{"compound": "monoclinic NaB3O5 (sodium triborate)", "space_group": "P2_1/c", "method": "revTPSS", "formation energy per atom [eV/atom]": -2.4, "experimental value": "formation enthalpy = -2.6476 eV/atom (monoclinic, 298 K)"}
{"compound": "β-tripotassium hexafluoroaluminate", "space_group": "I4/m", "method": "r2SCAN meta-GGA", "formation energy per atom [eV/atom]": -3.5, "experimental value": "K3AlF6 (I41/a): formation enthalpy = -3358.1 kJ/mol, or -3.4804 eV/atom"}
{"compound": "La2Ti2O7", "space_group": "P21", "method": "optB88-vdW", "formation energy per atom [eV/atom]": -3.6}
{"compound": "zinc-blende ZnS", "space_group": "F-43m", "method": "OFR2", "formation energy per atom [eV/atom]": -0.9, "experimental value": "formation enthalpy = -203 kJ/mol (zinc blende, 298 K)"}